Calculated properties

an isolated pair of neutral Xe and Re atoms (lowest electronic state found, spin-unrestricted) was studied in scalar-relativistic r²SCAN, where its number of unpaired electrons (nα − nβ) at r = 1.5 Å equals 3, its number of unpaired electrons (nα − nβ) at r = 1.6 Å equals 3, its number of unpaired electrons (nα − nβ) at r = 1.8 Å equals 3, its number of unpaired electrons (nα − nβ) at r = 2 Å equals 3, its number of unpaired electrons (nα − nβ) at r = 2.2 Å equals 5 and its number of unpaired electrons (nα − nβ) at r = 2.4 Å equals 5.

The band of the bend of OH bonded to two Sn (the lower in wavenumber of 2 such; 6 modes per cell) on hydroxylated rutile SnO2(110), with 4.7 terminal OH and 4.7 bridging OH per nm² (slab model with a cell area of 1.3 nm²) was studied in GGA-PBEsol (remark: such values missed their lab check in r2SCAN+rVV10), where its harmonic vibrational frequency (intensity-weighted average) equals 1112 cm⁻¹.

Within HSE06 ΔSCF on r²SCAN+rVV10 geometries, a surface Si atom (bonded to 3 O, and to O of the adsorbate; 1.2 Å below the adsorbate-free surface's top heavy atom) beside reacted Hf(OMe)4 (split into C3H9HfO3 (on O and Si) and CH3O (on Si)) on dried a-SiO2 with strained, exposed Si atoms and 1.4 free OH groups per nm² (at a coverage of 0.69/nm²) (remark: its lab check passed, but had no case like this; one small patch, and a learned potential made the glass; the surface is metastable, as it has a lower form; other products may be lower) is found to have an EB(Si 2p3/2) (adsorbate-free surface E_vac = 0, calibrated to one experimental line) of 107.89 eV and a Si 2p3/2 CLS relative to the substrate component of -0.96 eV.

The reaction [C2H5O]* + Ru(dmbd)(CO)3 → [C2H5O]Ru(dmbd)(CO)2* + CO (Ru(dmbd)(CO)3 = tricarbonyl(2,3-dimethylbutadiene)ruthenium) at a full inhibitor layer of ethanol (bound by EtOH → C2H5O* + ½ H2; 5.7 per nm²), less one molecule per cell, on clean ruthenium (0001) surface (1.57 nm² periodic slab model) was studied in optB88-vdW//r²SCAN+rVV10 (remark: not checked against measurements), where its adsorbed-product state energy with respect to the isolated reactants equals -1.01 eV and its overall reaction energy, separated reactants to separated products equals 0.08 eV.

Within r²SCAN+rVV10//rev-vdW-DF2, H transfer from adsorbed cyclo[CH2CH2CH2CHCH2CH2CHCH] to the Rh(111) surface to form adsorbed cod (cod: 1,5-cyclooctadiene) (remark: not checked against measurements; the slab's lower magnetic state isn't used) is found to have a reaction energy for separately adsorbed reactants and products of -0.43 eV.

Within scalar-relativistic r²SCAN, the zirconium–tellurium neutral-atom pair in isolation (lowest state found, V(r)/(Z_1Z_2e²/4πε_0r)) (remark: not checked against measurements; r2SCAN's free Zr atom has a configuration that isn't the lowest in CCSD(T)) is found to have a screening function at an interatomic distance of 1.1 Å of 0.00625, a screening function at an interatomic distance of 1.2 Å of 0.00465, a screening function at an interatomic distance of 1.3 Å of 0.00343, a screening function at an interatomic distance of 1.4 Å of 0.00251, a screening function at an interatomic distance of 1.5 Å of 0.00180 and a screening function at an interatomic distance of 1.6 Å of 0.00127.

Silicon-site tin (SnSi) in β-Si3N4 (charge -1, spin 1/2, about Cs symmetry, nucleus: Si with 4 N at 1.68 to 1.76 Å, 3.07 Å from the atom with the most spin, mean of 2 alike) was studied in PBEsol on HSE06 geometries (remark: this charge is never the stable one), where its Voronoi atomic spin population ρ equals 0.005 electrons.

Within PBE0-D3(BJ)/SMD//B3LYP-D4, Si–O bond cleavage at Si(OH)2-O in the Si(OH)2O(SiH2O) ring (a cluster model of strained SiO2) by H3PO4 in aqueous solution (extra explicit waters: 3, etchant: 1 M, mechanism: associative) (remark: this method missed its lab check) is found to have a relative Gibbs energy of the pre-reactive complex (25 °C, separated reactants as zero) of 9.4 kJ/mol, an activation free energy from the separated reactants to the first transition state (Si–O bond formation) at 25 °C of 21.1 kJ/mol, a ΔG of the first intermediate (adduct) vs. separated reactants at 25 °C of -9.8 kJ/mol, a relative Gibbs energy of the adduct INT2 (25 °C, separated reactants as zero) of 11.5 kJ/mol, a Gibbs free energy of the third transition state (Si–O cleavage with 2 H transfers) relative to the separated reactants at 25 °C of 17.4 kJ/mol and a Gibbs free energy of the product complex relative to the separated reactants at 25 °C of -88.6 kJ/mol.

I in place of one Si atom 3.0 Å below the Co/Si-terminated CoSi(100) surface was studied in RPBE on rescaled rev-vdW-DF2 geometries (remark: the same calculation in rev-vdW-DF2 missed its lab check on pure metals), where its segregation energy relative to the equivalent site 4.4 Å below the surface (negative if this site is favored) equals -0.40 eV.

Within r²SCAN-D4//ωB97X-D3(BJ), gaseous AsH(tBu) (name: (tert-butyl)hydridoarsenic) (remark: not checked against measurements) is found to have a VIE of 8.44 eV, an adiabatic ionization energy (AIE) including structural rearrangement of the cation of 7.70 eV, an EA_vert of 0.94 eV, an adiabatic electron affinity (AEA) of 1.03 eV and a vertical detachment energy of the anion of 1.03 eV.

atomic Cl adsorbed on Al-terminated θ-CuAl2(001) precovered with 8.2 Cl per nm² (1.46 nm² cell) was studied in r²SCAN+rVV10//rev-vdW-DF2 (remark: the same calculation in rev-vdW-DF2 missed its lab check on clean surfaces; the surface itself rearranges), where its adsorption energy ΔE_ads (exothermic negative) equals -3.21 eV and its adsorption energy difference from the bare surface (positive if weaker) equals 0.70 eV.

Within r²SCAN+rVV10+SOC, Ga_Se defect in a free-standing GaSe monolayer (remark: such values missed their lab check) is found to have a (0/−) defect level above the top of the valence band of 1.29 eV, a (0/−) defect level below the bottom of the conduction band of 1.28 eV and a CTL (0/-1) w.r.t. vacuum of -4.77 eV.

Within r²SCAN-D4//ωB97X-D3(BJ), the reactant complex of the gas-phase reaction Si(CH3)3(NHSi(CH3)3) + C6H5OH → Si(CH3)3(OC6H5) + Si(CH3)3(NH2) (singlet; second reactant: a molecular model of a phenolic hydroxyl; surface modeled: an oxidised carbon mask, or a resist) (remark: not checked against measurements) is found to have an enthalpy at 298 K with respect to the infinitely separated reactants of -33.1 kJ/mol.

Within r²SCAN ΔSCF on r²SCAN+rVV10 geometries, a C atom (in C3H8N; bonded to 3 H and N) of the adsorbed product of the step Hf(NEtMe)4 → Hf(NEtMe)3* + NEtMe* on clean m-HfO2(-111) (at a coverage of 0.76/nm²) (remark: not checked against measurements; the product may have lower forms) is found to have a C 1s BE shift with respect to C attached to 3 H and one N in gas-phase tetrakis(ethylmethylamino)hafnium of -0.64 eV, an initial-state term ΔE_init of the C 1s binding-energy shift from C with 3 H and one N as nearest neighbours in Hf(NEtMe)4 vapour of 0.41 eV and a C 1s final-state shift vs. C bonded to 3 H and N in TEMAHf vapor of -1.05 eV.

tantalum cluster (n = 3) on a bare MgO(100) substrate (lowest total energy among the structures sampled, no cluster-surface reaction) was studied in GGA-PBEsol (remark: the same calculation in r2SCAN+rVV10 missed its lab check), where its Eb/n relative to isolated adatoms (positive = attractive) equals 2.74 eV, its adatom detachment energy (one atom, final state an isolated adatom) equals 3.70 eV, its E/atom above the bulk metal equals 3.98 eV and its Eb/n relative to isolated gas-phase atoms (positive = bound) equals 4.95 eV.

Within DD-r²SCAN, aluminum-site boron next to an aluminum vacancy (BAl–VAl) in wurtzite AlN (lowest formation energy configuration for each q) (remark: not checked against measurements) is found to have a lowest principal value of the defect elastic dipole, q = -3, Fermi energy at the valence-band maximum (expansion positive) of -27.6 eV, a middle principal elastic dipole moment at charge -3, Fermi level at VBM (sign convention: positive expands the crystal) of 7.0 eV and a maximum eigenvalue of the elastic dipole tensor Pij for q = -3 and EF = E_VBM (positive = expansive) of 13.5 eV.